First-principles data

When a t-ZrO$_{2}$ (101) slab in vacuum (P42/nmc, 6 cation layers) (indexed on a 3.6 × 3.6 × 5.2 Å cell, with 2 H2O taken up on each face per 45 Å² cell) is calculated with one-shot HSE06 on r2SCAN+rVV10 orbitals and geometries (remark: not checked against measurements), the relative energy ΔE taking the bulk m-phase (P21/c) and isolated H$_{2}$O at 0 K as zero is 167.7 meV per cation and the parent bulk phase energy with the monoclinic (P21/c) bulk set to zero is 96.6 meV per cation.
We ran PBEsol on r2SCAN+rVV10 geometries on a free-standing Hf$_{0.5}$Zr$_{0.5}$O$_{2}$ slab (parent phase: non-polar orthorhombic Pbcn, orientation: (101), cation layers: 8) (indexed on a 4.9 × 5.7 × 5.2 Å cell, Hf and Zr in alternate planes, with 3 H2O taken up on each face per 41 Å² cell) (remark: not checked against measurements) and found that its relative energy ΔE taking the bulk m-phase (P21/c) and isolated H$_{2}$O at 0 K as zero is 98.9 meV per cation and its parent bulk phase energy with the monoclinic (P21/c) bulk set to zero is 146.2 meV per cation.